V_Si near the SiO2/Si(111) interface, Si side of interface 2, 0.7 Å in, 1×O + 3×Si bonding by DFT-HSE06 (remark: one site in one model; one charge is only metastable; a nearby site is lower; a lower state of another sort isn't counted; the defect moves or rebonds away from this site; this method missed its lab check; includes rebonding) -> charge transition level above the Si VBM for +2 → +1, at the fixed geometry of the initial charge state 0.11 eV, E(q = +1, geometry of q = +2) − E(q = +1, relaxed geometry) 0.84 eV, mass-weighted displacement ΔQ between charge states +2 and +1 14.3 amu^½ Å
V_Si near the Si4O5N2/Si(001) interface, 3.4 Å into the Si from interface 1, at a site bonded to 4 Si by DFT-HSE06 (remark: one site in one model; a nearby site is lower; a lower state of another sort isn't counted; not converged with the cell's size; this method missed its lab check; includes rebonding) -> charge transition level above the Si VBM for -1 → -2, at the fixed geometry of the initial charge state 1.45 eV, E(q = -2, geometry of q = -1) − E(q = -2, relaxed geometry) 0.32 eV, charge transition level above the Si VBM for -2 → -1, at the fixed geometry of the initial charge state 0.88 eV, E(q = -1, geometry of q = -2) − E(q = -1, relaxed geometry) 0.25 eV, mass-weighted displacement ΔQ between charge states -1 and -2 2.2 amu^½ Å